Crystal  Space group  System  Method  Remark  Result
bixbyite Y₂O₃  -  substitutional nickel on the yttrium site, at the Y site with 6 O neighbors (average distance 2.28 Å), spin moment 1 μB in the -2 charge state and 0 μB in the -3 charge state, with the -3 charge state in a metastable structure  r²SCAN  it has rearranged away from the named sites; a lower electronic state was found; the host also self-traps holes; such energies were too low in their lab check  vertical photoluminescence energy for hole capture at charge -3 3.15 eV
pristine RuAl(110)  -  ordered monolayer of the thiol C4H10S (R-SH → RS* + ½ H2, R = butyl), 1-molecule cell, 3.99 molecules/nm²  optB88-vdW on rev-vdW-DF2 geometries  not checked against measurements; r2SCAN+rVV10's magnetism here may be an artefact; noisy by about 0.05 eV  bare-substrate work function 4.92 eV
wurtzite AlN  P63mc  B on Al's site next to Mg on Al's site, charge +1, spin 1, about Cs symmetry, nucleus: Al with 4 N at 1.87 to 1.91 Å, 6.03 Å from the atom with the most spin  HSE  -  quadrupole coupling constant C_Q(²⁷Al) 5.72 MHz; quadrupole asymmetry parameter 0.07; site spin magnetisation (Voronoi-cell integration) 0.000 electrons; s contribution to the site's PAW-sphere spin magnetisation -0.003 electrons; integrated p spin density inside the atomic PAW sphere -0.003 electrons; integrated d spin density inside the atomic PAW sphere 0.005 electrons
vacancy-compensated N-doped Hf₀.₅Zr₀.₅O₂ in the antipolar Pbca phase (anion sites 3.12% N, O sites 1.56% vacant)  -  lattice-matched to the polar phase's (001) plane under -2% biaxial strain, own minimum-energy orientation, cation disorder from a single Hf₁₆Zr₁₆O₆₁N₂ SQS  DFT-LDA  not checked against measurements  total energy relative to the ferroelectric orthorhombic (Pca2_1) film -44.8 meV per formula unit
In adatom on Ag(111)  -  -  transition-state theory on PBEsol with r2SCAN+rVV10's prefactor  the same calculation in r2SCAN+rVV10 missed its lab check on barriers; only a scale, as the barrier is under 3 kT  hopping rate per path in the easiest direction at 25 °C 1.6e+11 s⁻¹; hopping rate per path in the easiest direction at 100 °C 2.2e+11 s⁻¹; hopping rate per path in the easiest direction at 250 °C 3.2e+11 s⁻¹; hopping rate per path in the easiest direction at 400 °C 3.9e+11 s⁻¹
SnS-type PbS monolayer  -  relaxed from a polar initial structure  r2SCAN+rVV10  not checked against measurements; it has no polar well  length of the shortest Pb–S bond at the 5-coordinated Pb site 2.66 Å; longest Pb–S contact around Pb in 5-fold coordination 2.98 Å
tetragonal (P42/nmc) ZrO2 with Sc on 12.5% of the cation sites and W on 6.25% of the cation sites  -  stress-free, one quasi-random Zr26Sc4W2O64 cell  DFT-LDA  not checked against measurements  mean optical dielectric constant 5.62
baddeleyite (ZrO₂)  -  carbon–yttrium complex (C_O–Y_Zr), charge +3, on the O site with 3 Zr at 2.05 to 2.16 Å, atom: O with 1 C at 1.30 Å, 2 Zr at 2.27 to 2.57 Å and 1 Y at 2.29 Å, 1.3 Å from the defect  r²SCAN  -  ground-state Bader charge of O -1.32 e; Bader charge difference Δq of O (defective minus pristine crystal) -0.02 e